Simulation summary

crystal, space group, theory, result
Pd₉Nb₂Te, "P4/mmm, No. 123", DFT (r2SCAN), mean Bader charge on niobium atoms 1.52 e; mean Bader charge on palladium atoms -0.34 e; mean Bader charge on tellurium atoms 0.01 e
ordered Mg₀.₇₅Zn₀.₂₅S, "P-43m, No. 215", DFT (r2SCAN), ratio of bulk to shear moduli (K/G) 2.72; vl 6.14 km s⁻¹; transverse speed of sound 3.05 km s⁻¹; mean sound velocity vm 3.42 km s⁻¹; T_Debye 364 K; minimum lattice thermal conductivity 0.87 W/m·K
Au₂IrLa₅, "Pbam, No. 55", DFT (r2SCAN), bare intraband plasma frequency ħω_p 2.27 eV; minimum Drude plasma frequency over polarization directions 2.00 eV; energy of the lowest-lying plasmon 11.37 eV; plasmonic quality factor −ε1/ε2 at 633 nm 0.54; fraction of incident sunlight absorbed by an opaque specimen 38 %; visible transmittance T_vis at a film thickness of 10 nm 35 %
Pd₄Mg₇La₃, "C2/m, No. 12", DFT (r2SCAN), electronic DOS at the Fermi energy 0.60 per eV per atom